Computed values

At the LAK on r2SCAN geometries level, an O atom (bonded to 2 In and 1 Ga; 3.23 Å from the defect) at an O vacancy (charge +2; the missing O was bonded to 2 In and 1 Zn; nearest metals Zn at 2.0 Å, In at 2.3 Å, In at 2.6 Å, Ga at 3.2 Å and Zn at 3.3 Å) in In-Ga-Zn oxide (amorphous, 3:1:2 metal atomic ratio) (remark: such values missed their lab check; a learned potential made the glass) shows a quadrupole coupling C_Q of ¹⁷O of 5.17 MHz.
At the r2SCAN+rVV10 level, the reaction H(g) + CH3* → CH2* + H2(g) (abstraction by a radical) at a surface C atom on otherwise H-covered diamond(001)-2×1 (a neighbouring C bears H, 1.01 nm² cell) shows a H-H distance at the transition state (a bond that the reaction forms) of 0.95 Å, a C-H distance at the transition state (a bond that the reaction breaks) of 1.33 Å and a lower bound on the transition state's imaginary frequency of 1177 cm-1.
At the HSE06 on r2SCAN geometries level, an O atom (bonded to 3 In and 1 Ga; 3.82 Å from the defect) at interstitial H (charge +1; as a hydroxyl; nearest metals Zn at 2.2 Å, Ga at 2.3 Å, In at 2.4 Å, In at 2.6 Å and Zn at 2.7 Å) in amorphous InGaZnO4 (remark: such values missed their lab check; a learned potential made the glass; the sign means little, as η is near 1) shows a quadrupole coupling C_Q of ¹⁷O of 1.18 MHz.
According to rev-vdW-DF2, MoO$_{2}$(NH)Cl$_{2}$* rearrangement to MoO$_{2}$(HCl)NCl* over Mo/N-terminated β-Mo$_{2}$N(001) (remark: this method puts whole depositions too far uphill) has a reaction energy (each species adsorbed separately) of 1.26 eV.